| Crystal | Symmetry | System | Theory | Remark | Result |
|---|---|---|---|---|---|
| SiFI3(ads) → SiI3(ads) + F(ads) on clean Si-terminated ZrSi2(021), axes c < a < b | - | - | RPBE//rev-vdW-DF2 | the path may rise further; only an estimate, as no saddle converged; further bonds break past the saddle | energy of the transition state relative to the gas-phase reactant 0.25 eV |
| wurtzite AlN | - | antimony substituting for nitrogen (Sb_N), charge +1, spin 1/2, about C3v symmetry, nucleus: N with 4 Al at 1.87 to 1.92 Å, 3.29 Å from the atom with the most spin, mean of 3 alike | PBEsol on HSE06 geometries | - | isotropic ¹⁴N hyperfine coupling a 5.16 MHz; axial ¹⁴N hyperfine coupling b (A∥ = a + 2b) 2.06 MHz; quadrupole coupling eQVzz/h of ¹⁴N 0.41 MHz; net spin on the atom (in its Voronoi cell) 0.042 electrons |
| Si₂Ge-back-bonded Ge dangling bond near the interface of SiO2 with strain-free Si0.75Ge0.25(001) | - | 0.9 Å into the Si0.75Ge0.25 from interface 1, total charge +1, reaction: Ge-H → bare Ge + H in a nearby bond | r2SCAN + transition-state theory with a kT/h prefactor | one path at one site in one model; the products have a lower arrangement; the same calculation in HSE06 missed its lab check | log10 of the zero-point-corrected reverse rate per second (at 125 °C) 9.9; log10 of the zero-point-corrected reverse rate per second (at 400 °C) 11.4 |
| α-GaN | - | sulfur substituting for nitrogen adjacent to a nitrogen-site vacancy (S_N–V_N), spin magnetic moments of 1 and 0 μB in charge states +1 and 0, respectively | r²SCAN | such values missed their lab check | relaxation energy (charge +1, from the geometry of charge 0) 0.66 eV; Huang Rhys factor (charge +1, from the geometry of charge 0) 23; effective phonon energy (charge +1, along the +1/0 configuration coordinate) 24 meV; relaxation energy (charge 0, from the geometry of charge +1) 0.64 eV; Huang Rhys factor (charge 0, from the geometry of charge +1) 20; effective phonon energy (charge 0, along the +1/0 configuration coordinate) 27 meV |
| α-cristobalite SiO2(101) with 4.9 single silanols per nm² | - | loss peak (mostly the bend of OH bonded to Hf and Si) in the infrared difference spectrum (after less before, reacting groups only, field normal to the surface, 20 cm-1 line width) of the step O-HfCl3* + H2 → O-HfHCl2* + HCl (earlier: HfCl4 binds at O-H and loses Cl as HCl), 1.6 nm² cell | r2SCAN+rVV10 | such values missed their lab check in r2SCAN+rVV10; the product may have lower forms | harmonic wavenumber 1136 cm-1 |
| P interstitial in a-Ti42Si8N50 | - | optimized from starting points in the largest free-volume pockets, avg. over sites | RPBE on r2SCAN geometries | not checked against measurements; a learned potential made the glass; the glass settled further at some sites | solution energy (against bulk P) -0.06 eV |
| amorphous Ga-Zn oxide (Ga:Zn = 1:2) | - | Zn atom (bonded to 4 O; 3.29 Å from the defect) at interstitial H (charge -1; as H on metal; nearest metals Zn at 1.6 Å, Zn at 2.0 Å, Zn at 2.7 Å, Zn at 2.9 Å and Zn at 3.0 Å) | r²SCAN | not checked against measurements; a learned potential made the glass; usually not the lowest form at this charge; includes a lasting rearrangement of the glass; without the cell's charged background, about 0.2 eV higher per unit of positive charge; with the core hole its sign may differ | initial-state Zn 1s binding-energy shift (relative to its element's mean in the defect-free film) 0.16 eV; initial-state Zn 1s binding-energy shift (relative to the same atom without the defect) 0.25 eV |
| initial complex formed between Ti(OH)3F and H2O in the gas phase before protolytic cleavage to Ti(OH)4 and HF | - | multiplicity: singlet | PW6B95-D3(BJ)//ωB97X-D3(BJ) | not checked against measurements | enthalpy at 298 K relative to the separated reactants -33.9 kJ/mol |
| amorphous Ta2O5 with 4.7 OH per nm² | - | reaction O-H* + O-TaCl4* → (O)2TaCl3* + HCl (later ligand exchange; following O-H* + TaCl5 → O-TaCl4* + HCl; the grafted Ta is bonded to one O of the surface; one surface proton has also moved), 1.27 nm² cell | r2SCAN+rVV10 | not checked against measurements; includes a rearrangement after desorption; may be largely strain; one patch of a glass that a learned potential made | desorption energy of the gaseous product -0.01 eV |
| a stack of MoS2, WS2 and MoS2 (bottom to top) in AbA BcB AbA stacking | - | sites lettered from the bottom, anions in capitals, strained to a common lattice | optB86b-vdW | not checked against measurements; this method probably binds layers somewhat too strongly | interlayer binding energy (per interface) 24.97 meV/Å² |
| near-interface H interstitial at SiO2 on GaN(1-100) | - | site in a-SiO2 at 2.1 Å from interface no. 1, bound to 1 O in the +1 state and to 1 Ga in the -1 state | HSE | one site in one model; one charge is only metastable; its depth differs with its charge; this method missed its lab check | transition level above valence band of GaN (+1/-1) 3.46 eV; transition level below conduction band of GaN (+1/-1) -0.25 eV; transition level above valence band of amorphous SiO2 (+1/-1) 4.42 eV; transition level below conduction band of amorphous SiO2 (+1/-1) 3.05 eV |
| Nb(110) at a terrace loading of 3.3 F/nm² | - | etch step *NbF + *F → NbF2(g) (the Nb is an adatom, and takes F from the terrace), in-plane supercell area: 1.23 nm2 | rev-vdW-DF2//r2SCAN+rVV10 | not checked against measurements; a higher saddle may lie on the way | activation barrier 0.33 eV; reverse barrier (from the adsorbed products) 0.76 eV |
| β-Si3N4(0001) covered with NH2 (6.0 nm⁻²) and NH (6.0 nm⁻²) | - | band of the Si-N stretch of NH2 bonded to Si (mixed with the motion of the slab's own bonds; the higher in wavenumber of 2 such; 3 modes per cell) at the reacting site after the step Ru(dmbd)(CO)3 → Ru(dmbd)(CO)2* + CO (dmbd = 2,3-dimethylbutadiene), slab model with a cell area of 1.5 nm² | r2SCAN+rVV10 | the product may have lower forms | mean length of the stretching bonds 1.711 Å; Cartesian force constant between the bond's two atoms (along the bond) 22.2 eV/Å²; share of the named motion in the band 66 % |
| the gas-phase ion-pair formation e⁻ + BMe2(tBu) → BMe(tBu)⁺ + CH3⁻ + e⁻ | - | - | B2GP-PLYP-D3(BJ)//ωB97X-D3(BJ) | not checked against measurements | thermochemical threshold energy at 0 K 10.09 eV |
| CO* on Al/Cu-terminated η2-CuAl(001) (b < c < a) | - | periodic surface cell of 1.23 square nanometres | r2SCAN+rVV10//rev-vdW-DF2 | not checked against measurements | mean adsorption energy per adsorbate (negative if bound) (0.8 per nm²) -0.79 eV; mean adsorption energy per adsorbate (negative if bound) (4.1 per nm²) -0.77 eV; mean adsorption energy per adsorbate (negative if bound) (5.7 per nm²) -0.77 eV; mean adsorption energy per adsorbate (negative if bound) (8.1 per nm²) -0.77 eV; mean adsorption energy per adsorbate (negative if bound) (9.7 per nm²) -0.77 eV; mean adsorption energy per adsorbate (negative if bound) (12.2 per nm²) -0.68 eV |
| amorphous Ga-Zn oxide (Ga:Zn = 1:1) | - | Zn atom (bonded to 4 O; 4.00 Å from the defect) at an O vacancy holding one H (charge +1; as H on metal; the missing O was bonded to 2 Ga and 2 Zn; nearest metals Ga at 1.8 Å, Ga at 2.1 Å, Zn at 2.4 Å, Zn at 2.4 Å and Zn at 3.5 Å) | LAK on r2SCAN geometries | such values missed their lab check; a learned potential made the glass | quadrupole coupling C_Q of ⁶⁷Zn 20.9 MHz |
| one Kr atom on free-standing monolayer 1H-MoS2 with a hole of one ring (three Mo and three S columns) | - | - | r2SCAN+rVV10 | r2SCAN+rVV10 missed its lab check on the few such cases measured; the empty sheet may be in a higher spin state | adsorption energy (in its physisorption well, negative if bound) -0.410 eV |
| amorphous indium zinc oxide with an atomic In:Zn ratio of 1:2 | - | O atom (bonded to 2 In and 2 Zn; 3.02 Å from the defect) at an O vacancy (charge +2; the missing O was bonded to 3 In and 1 Zn; nearest metals In at 2.2 Å, Zn at 2.2 Å, In at 2.5 Å, In at 2.5 Å and Zn at 3.2 Å) | HSE06 on r2SCAN geometries | such values missed their lab check; a learned potential made the glass; includes a lasting rearrangement of the glass | quadrupole coupling C_Q of ¹⁷O -4.24 MHz |
| MoP | P-6m2 | silicon diffusion via vacancies, P sublattice, paired with V_P, rich limits at the elemental references or the onset of spontaneous vacancy formation, other compounds not considered | PBEsol on r2SCAN geometries | the same calculation in r2SCAN missed its lab check; diffusion in real samples may be far faster | activation energy of diffusion with equilibrium vacancies (Mo-rich) 3.62 eV; activation energy of diffusion with equilibrium vacancies (P-rich) 5.15 eV |
| polar orthorhombic Hf0.5Zr0.5O2 (space group 29) with cation-site Lu at 6.25% and compensating O vacancies on 1.56% of the O sublattice | - | uniform cation-plane-crossing switching path through Pbcm (oxygen crosses), (001) film, ε_biax = +2%, one quasirandom Hf15Zr15Lu2O63 cell | r²SCAN | the same calculation in r2SCAN+rVV10 missed its lab check; real films switch at far lower fields | intrinsic coercive field from the path's steepest slope (forward) 17.6 MV/cm; intrinsic coercive field from the path's steepest slope (backward) 17.0 MV/cm |
| the gas-phase dissociative electron attachment e⁻ + P(NEt2)2(OH) → P(NEt2)(OH) + NEt2⁻ | - | - | PBE0-D3(BJ)//ωB97X-D3(BJ) | not checked against measurements | thermochemical threshold energy at 0 K 2.27 eV |
| an intermediate of the gas-phase reaction Ru(C2H5)Cp(CO)2 + Si(NH2)4 → Ru(C2H5)(NH2)(CO)2 + Si(NH2)3(cyclo[CHCHCHCHCH]) | - | singlet, with both the old and the new bonds; second reactant: a molecular model of an amino group; surface modeled: silicon nitride | ωB97X-D3(BJ) | - | Si-C distance (bond that the reaction forms) 1.95 Å; Si-C Mayer bond order (bond that the reaction forms) 0.87 |
| MoO2Cl2 on zincblende ZnS(110), H2S coverage one per top Zn with 1/3 dissociative (SH + H) | - | intact molecule, surface coverage 0.82 nm^-2 | RPBE-D3//r2SCAN+rVV10 | not checked against measurements | adsorption energy (negative if bound) -0.66 eV |
| reaction Ni(CH2CHCH2)Cp(g) + 3 SiH4(g) → NiSi2(s) + CpH(g) + SiH3CH2CHCH2(g) + 4 H2(g) | - | - | r2SCAN+rVV10//rev-vdW-DF2 | this method missed its lab check, putting depositions too far uphill | electronic reaction energy -2.18 eV; reaction free energy with each gas at 1 bar (200 °C) -3.28 eV; reaction free energy with each gas at 1 bar (300 °C) -3.51 eV; reaction free energy with each gas at 1 bar (400 °C) -3.74 eV |
| a single P adatom on Ag(111) | - | - | GGA-PBEsol | not checked against measurements | adsorption energy from the free atom (negative if bound) -3.336 eV |
| the reaction Mo(CH2CHCH2)Cp(CO)2* → Mo(cyclo[CCHCHCHCH])(CH2CHCH2)(CO)2* + H* on Mo(321) precovered with 10.8 NH per nm² | - | 1.67 nm² cell | harmonic transition-state theory on r2SCAN+rVV10//rev-vdW-DF2 | the same calculation in rev-vdW-DF2 missed its lab check on clean surfaces' barriers; the barrier may be far too high, as the top wasn't joined to the reactant; any barrier to entering the layer is left out; no saddle, as the path falls straight to the products; may be too fast, as any rise to the separated fragments isn't counted | log10 of the reaction probability per collision from the gas (300 °C, if the layer doesn't block it) -3.4 |
| tetragonal PbTiO3 | - | interstitial manganese (Mn_i) | r²SCAN | - | distance from the Mn atom to its nearest neighbour, O (charge +3) 1.86 Å; distance from the Mn atom to its nearest neighbour, O (charge +2) 1.87 Å; distance from the Mn atom to its nearest neighbour, O (charge +1) 1.89 Å |
| amorphous InGaZnO_x (In/Ga/Zn molar ratio 5/1/6) | - | Zn atom (bonded to 5 O; 3.57 Å from the defect) at an O vacancy holding two H (charge 0; as two H on metals; the missing O was bonded to 4 Zn; nearest metals Zn at 1.9 Å, Zn at 1.9 Å, Zn at 1.9 Å, Zn at 2.2 Å and Ga at 3.5 Å) | r²SCAN | not checked against measurements; a learned potential made the glass; with the core hole its sign may differ | initial-state Zn 1s binding-energy shift (relative to its element's mean in the defect-free film) 0.07 eV; initial-state Zn 1s binding-energy shift (relative to the same atom without the defect) -0.01 eV |
| gas-phase dissociative ionization e⁻ + YEt2(OH) → YEt2⁺ + OH + 2 e⁻ | - | - | ωB97M-V//ωB97X-D3(BJ) | not checked against measurements | thermochemical threshold energy at 0 K 10.68 eV |
| surface reaction SiF2N(CH3)2_ads → SiFN(CH3)2_ads + F_ads on CoSi2(110), Co/Si termination | - | - | rev-vdW-DF2 | not checked against measurements; the surface itself rearranges | reaction energy (each species adsorbed separately) 0.60 eV |
| monoclinic HfO2 | P2_1/c | interstitial phosphorus (P_i), charge state +3, free-carrier scattering neglected, directionally averaged | PBEsol (partly with r2SCAN force constants) + T-matrix and Boltzmann transport | the same calculation in r2SCAN missed its lab check on dopants that give free carriers; the defect's scattering is probably a little low; the host's anharmonic force constants fit less well than usual | lattice thermal conductivity at 300 K (1e17 defects/cm³) 13.1 W/(m K); lattice thermal conductivity at 300 K (1e18 defects/cm³) 13.1 W/(m K); lattice thermal conductivity at 300 K (1e19 defects/cm³) 12.6 W/(m K); lattice thermal conductivity at 300 K (1e20 defects/cm³) 9.77 W/(m K); lattice thermal conductivity at 300 K (1e21 defects/cm³) 4.90 W/(m K) |
| 3C-SiC | F-43m | Mn on Si's site, 3C polytype, charge +1, spin 1, about Td symmetry, nucleus: C with 3 Si at 1.91 Å and 1 Mn at 1.92 Å, 1.92 Å from the atom with the most spin, mean of 4 alike | DD-PBE0 on HSE06 geometries | may be spin-contaminated | isotropic ¹³C hyperfine coupling a -21.8 MHz; axial ¹³C hyperfine coupling b (A∥ = a + 2b) -3.70 MHz; net spin on the atom (in its Voronoi cell) -0.109 electrons |